Simulation summary

At the DFT-LDA level, Au1 Cs1 Se2 Te1 (space group C2/c, no. 15) shows an electron effective mass of 0.40 m_e.

According to hybrid DFT (HSE06), In1 Na4 Rh3 Se8 (space group R-3m, no. 166) (remark: doubtful: the result may have an error that comes from the set-up or the analysis) has an electron effective mass of 0.42 m_e.

According to GLLB-SC, PbF3 (space group Fm-3m) has an electron effective mass of 0.54 m_e.

At the DFT (r2SCAN) level, Al5 Ga1 P6 Si6 (space group Cm, no. 8) (remark: doubtful) shows an electron effective mass of 0.32 m_e.

At the r2SCAN-L level, S3 Se1 Sn2 Sr2 (space group Cm, no. 8) shows an electron effective mass of 0.18 m_e.

At the DFT (r2SCAN) level, Ag3 Sc3 Se2 Te4 (space group C2/m, no. 12) (remark: doubtful) shows an electron effective mass of 0.60 m_e.

According to r2SCAN+rVV10, Bi1 Ge2 Sb3 Te8 (space group Cm, no. 8) (remark: doubtful) has an electron effective mass of 0.34 m_e.

According to DFT (r2SCAN), KRb5Au2Br4 (space group C2/m) (remark: doubtful) has an electron effective mass of 0.78 m_e.

According to DFT (r2SCAN), ScBiS3 (space group P21/m) has an electron effective mass of 0.70 m_e.

At the DFT (PBEsol) level, Ir1 O4 Ta1 (space group C2/m, no. 12) shows an electron effective mass of 0.59 m_e.

According to hybrid DFT (HSE06), Cl3 Cr1 F3 La1 (space group Fmm2, no. 42) (remark: doubtful) has an electron effective mass of 1.10 m_e.

According to DFT (r2SCAN), Cs2 Pd1 S2 (space group Cmc2_1, no. 36) has an electron effective mass of 1.03 m_e.